Computed values

| Crystal | Space group | Functional | Remark | Result |
|---|---|---|---|---|
| lanthanum orthoantimonate | I41/a | r²SCAN | doubtful | hole effective mass mh* harmonically averaged over directions 4.052 m0 |
| TaMg2N3 | C2/c | MN15-L | - | hole effective mass mh* harmonically averaged over directions 0.578 m0 |
| AlAuFeTa | F-43m | LDA | not the ground state | net magnetization 0.30 μB per atom |
| Ag2SiTe3 | Imm2 | r²SCAN | metallic, and in good metals electrons carry most of the heat; the lattice part leaves out scattering by electrons, so may be too high | lowest Γ-point phonon frequency excluding acoustic modes (imaginary reported as negative) 22.85 1/cm; average lattice thermal conductivity at 300 K 1.056 W/mK; average κL at 300 K (isotopically pure) 1.068 W/mK |